Calculated properties

compound & symmetry & case & expt. & functional & remark & result \\
\hline
Hf3Ta2S6Se4 & P3m1 & P substituting for Se (site 4 of 4), 1 in 12 & - & PBE+D3(BJ) & - & ΔE_sub 1.87 eV \\
hexagonal LaYH6O6 & P-6 & neutral point defect V(H) (site 2 of 2), 28 atoms per supercell & - & PBE & - & total spin moment per cell 1 μ_B; largest single-site spin moment (m_max) 0.794 μ_B \\
2H-Si0.5Ge0.5 & - & point defect Sb(Ge), 1/18 substitution & - & r2SCAN & - & ΔE_sub 1.22 eV \\
beta-GaAlO3(100) surface & - & 5.9 Å thin film & - & PBE & - & mean nearest-neighbour (NN) spacing 1.855 Å; film thickness t from the outermost nuclear positions 4.063 Å; shortest interatomic distance d_min 1.832 Å \\
orthorhombic Al3GaN3As & Amm2 & - & - & PET-OMat-S (machine-learned potential) & - & cell volume per atom 13.4 Å^3/atom \\
monoclinic Sb2SeTe2 & Pm & sheet, 1-layer slab & - & PBE+D3(BJ) & - & heat of formation -0.09 eV/atom \\
O1-NiO2 & P-3m1 & sheet, 2 layers & - & r2SCAN+rVV10 & - & cleavage energy Ecl 0.39 J/m² \\
WMo3S6Se2 & Pmm2 & Br substituting for Se, 1 in 4 & - & HSE06 & - & computed width of the largest electronic gap close to EF 0.647 eV; computed electronic gap between occupied and empty levels 0.000 eV; total spin moment per cell 1 μ_B; largest single-site spin moment (m_max) 0.355 μ_B \\
B2SbP & P-4m2 & - & - & GW (G₀W₀@PBE) & - & computed band-gap energy 1.13 eV \\
ε-Ag3Sn(100) surface & Pmmn & 9.5 Å thin film & - & PBEsol & - & density of states within about 0.2 eV of the Fermi energy 0.268 states/eV per atom \\
calcite-type ScBO3 & R-3c & Ge substituting for B, 1 in 8 & - & PBE & - & ΔE_sub 4.69 eV \\
Hf2SeS3 & Cm & - & - & PET-MAD-S 1.6+D3(BJ) (machine-learned potential) & - & cell volume per atom 23.1 Å^3/atom \\
BaAg2SnS4 & I222 & (001) surface, 12.5 Å film & - & PBE & - & ionization potential (IP) 4.98 eV \\
tetragonal ordered InP0.5As0.5 & I-42d & - & - & PBEsol & - & arithmetic mean of the Voigt and Reuss shear moduli 29.81 GPa; polycrystalline Young's modulus (Hill) 77.14 GPa; C11 88.13 GPa; C12 49.26 GPa; C13 49.42 GPa; C33 88.05 GPa \\
orthorhombic Ba2CdAs2(100) surface & Cmc2_1 & 6.8 Å thin film & - & HSE06@PBE & - & computed minimum direct band gap 1.345 eV \\
orthorhombic Ga2AlAs3(010) surface & Imm2 & 12.2 Å thin film & - & optB88-vdW & doubtful: it includes the strain energy of another functional's geometry & surface formation energy 0.71 J/m² \\
orthorhombic Ca2MgCdF8 & Pmm2 & - & - & PBE & - & electron band mass 0.63 m₀ \\
Ge2SiC & Pmm2 & - & - & PBEsol & doubtful: the cell's symmetry or starting geometry may have kept it from a lower structure & density of states within about 0.4 eV of the Fermi energy 0.219 states/eV per atom \\
TiSiC2 & P63mc & (11-20) surface, 4.8 Å film & - & PBEsol & - & surface formation energy 2.31 J/m² \\
tetragonal Zr4CAs4(100) surface & I4/mmm & 7.0 Å thin film & - & PET-OMAD-S (machine-learned potential) & - & surface formation energy 0.79 J/m² \\
tetragonal ordered Hf0.5Ti0.5O2 & I4_1/a & - & - & PBE & doubtful: the cell and its end members may not have kept one structure & ΔE_mix vs. P42/nmc HfO2 and P42/nmc TiO2 -62.88 meV atom⁻¹ \\
Pb2SSe & R-3m & (11-20) surface, 6.5 Å film & - & PBEsol & - & workfunction 4.43 eV \\
MgCdO2 & P-4m2 & - & - & SCAN & - & ω_max(Γ) of the simulation cell 525.5 cm-1; ΔE_mix vs. F-43m CdO and F-43m MgO 6.016 meV atom⁻¹ \\
rhombohedral YAlO3 & R-3c & - & YAlO3 (perovskite, Pnma): formation enthalpy = -1813.4 kJ/mol (298 K) & RPBE & - & heat of formation -3.09 eV/atom \\
Al2CTe & R3m & (11-20) surface, 7.3 Å film & - & PBE & - & surface formation energy 0.46 J/m² \\
rhombohedral YbTlSSe & R3m & neutral point defect Yb(Tl), 28 atoms per supercell & - & r2SCAN & - & density of states within about 0.4 eV of the Fermi energy 1.273 states/eV per atom \\
rhombohedral InAl3AsSb3 & R3m & point defect Hg(In), 1/4 substitution & - & r2SCAN+rVV10 & doubtful: the moment doesn't fit the electron count, so bands are partly filled on this k-mesh & computed electronic gap between occupied and empty levels 0.000 eV \\
FeCoNi2 & Pmm2 & - & - & PBE & - & bulk elastic modulus 193 GPa \\
AlSb(110) surface & - & 13.1 Å thin film & electron affinity = 3.6 eV (single crystal, (110) face, 300 K) & r2SCAN & - & CBM depth below vacuum 4.11 eV \\
ZrNCl & - & sheet & - & PBE0@PBE & - & CBM depth below vacuum 3.83 eV \\
hexagonal BaNa9(11-20) surface & P-6m2 & 5.8 Å thin film & - & WC & - & density of states within about 0.2 eV of the Fermi energy 0.554 states/eV per atom \\
orthorhombic Ge2N2O(010) surface & Cmc2_1 & 5.8 Å thin film & - & PBE0@PBE & - & CBM depth below vacuum 3.98 eV \\